Calculated properties

We ran r2SCAN meta-GGA on an O atom (bonded to 1 In and 2 Ga; 2.87 Å from the defect) at an O vacancy holding one H (charge -1; as H on metal; the missing O was bonded to 3 In and 1 Ga; nearest metals In at 2.0 Å, Ga at 2.1 Å, In at 2.2 Å, In at 2.4 Å and Ga at 3.2 Å) in amorphous In-Ga oxide (In:Ga = 1:1) (remark: not checked against measurements; a learned potential made the glass; it may ionize in a larger cell; metals trap two of the electrons, and in HSE06 such forms are almost never as stable as charge +1; without the cell's charged background, about 0.2 eV higher per unit of positive charge; with the core hole its sign may differ) and found that its O 1s XPS binding energy shift (initial-state approximation) referenced to the mean of all O sites in the defect-free film is 0.39 eV and its ΔE_B(O 1s, initial state) with respect to the same site in the defect-free cell is 0.03 eV.